Calculated properties

DFT (r2SCAN) gives Nb₄CoSi in P4/mcc an incompressibility of 200 GPa.
Meep, on r2SCAN with the gap of HSE06 gives CsCaInS₃ in Cmcm (gap: HSE06, wavelength: 193, period: 100, width: 30, height: 150) a wire grid polarizer contrast ratio at 193 nm of 36.4 dB and a transmittance of the wire-grid polariser at a wavelength of 193 nm of 25 %.
r2SCANh gives Ga4GeTe4 in Cc a net spin moment of 0.00 μ_B/atom.
MPB, on r2SCAN+rVV10 with the gap of HSE06 predicts that wurtzite beryllium selenide has a minimum wavelength for anomalous GVD in a waveguide of 572 nm.
HSE06, with r2SCAN's spin-orbit correction predicts that MgGa₂Te₂Se₂ in C2 (wavelength: 430, thickness: 400, diameter: 20, bias: 0.8, gap: HSE06, bands: semilocal) has a calculated photodiode band gap of 2.23 eV.
DFT (r2SCAN) gives Ba2CaLa2Ce3O12 in Amm2 a density ρ of 6.10 g/cc, an E_hull (compound itself excluded from the hull) of 45 meV/atom and a cohesive energy of 6.47 eV/atom.
DFT (r2SCAN) gives Pd3SnO8 in P2 a formation energy from the elements of -0.76 eV/atom.
DFT (r2SCAN) gives A15 Mo₃Ge (210) a surface formation energy of 2.66 J/m^2.
DFT (r2SCAN) predicts that BaAg₉ in P3̄1m has a density ρ of 8.16 g/cc, an E_hull (compound itself excluded from the hull) of 91 meV/atom, a cohesive energy of 2.80 eV/atom and an electronic density of states at the Fermi level N(E_F) of 0.33 per eV per atom.
In experiments on CuAlO2 (R-3m), the thermal conductivity is 3.5 W/(m K) (delafossite, 298 K). Boltzmann equation in r2SCAN gives delafossite copper aluminum oxide in R3̄m (temperature: 300) a Tr(κ_L)/3 at 300 K from DFT (r2SCAN) and the Boltzmann transport equation of 62.10 W/m·K, a mean relative phonon linewidth at 300 K (BTE, r2SCAN) of 1.83 % and a fraction of the phonon thermal conductivity carried by interband tunneling at 300 K (r2SCAN BTE) of 0.25 %.
an independent-particle absorption spectrum (r2SCAN, shifted to HSE06's gap) gives KB3S5 in C2 (gap: HSE06, wavelength: 589, thickness: 500) a calculated blueshift of the optical absorption onset from the electronic band gap of 0.09 eV, a refractive index at a wavelength of 589 nm of 2.19 and a Δn at 589 nm of 0.501.
DFT (r2SCAN) predicts that ordered Hf₀.₅Ti₀.₅SnO₃ in R3̄ has a density ρ of 7.09 g/cc and a cohesive energy of 5.95 eV/atom.
DFT (r2SCAN) predicts that Pd₅Zn₂ in I4/mmm (spin-orbit: if heavy) has a phonon-limited resistivity at 300 K along the most conductive direction (r2SCAN, with any spin-orbit correction) of 3.41 uOhm cm, a maximum-to-minimum directional resistivity ratio from r2SCAN with any spin-orbit coupling correction of 1.43, a phonon-limited resistivity at 77 K from the Ziman formula (r2SCAN, including any spin-orbit correction) of 0.67 uOhm cm, a d ln ρ_e-ph/dT at T = 300 K (r2SCAN, SOC-corrected where applicable) of 0.354 % per K, a Drude relaxation time at 300 K (r2SCAN, with any spin-orbit correction) of 34.9 fs and a r²SCAN intraband plasma frequency with spin-orbit coupling correction, if any of 6.08 eV.
DFT (r2SCAN) gives Sr₃Pb₂Be₄Ti₄O₁₇ in C2 a shear modulus of elasticity of 69 GPa and a modulus of elasticity in tension of 178 GPa.
DFT (r2SCAN) predicts that Tb4YN3 in R-3m has a density ρ of 8.13 g/cc, an E_hull (compound itself excluded from the hull) of 40 meV/atom and an electronic density of states at the Fermi level N(E_F) of 0.42 per eV per atom.
DFT (r2SCAN) gives BaBeSiSe₄ in Ama2 a shear modulus of elasticity of 18 GPa and a modulus of elasticity in tension of 47 GPa.